compound	space group	case	theory	ionization potential [eV]
K₂LiGaAs₂	#64	(110) surface, film 9.6 angstroms in thickness	optB88-vdW	3.5